Ga$_6$Sb$_3$Se$_2$S in #12
functional: vdW-DF-cx
remark: doubtful: it includes the strain energy of another functional's geometry
Ga$_2$SbSe–Ga$_2$SbS mixing energy (R-3m endmembers as reference): 1.151 meV per atom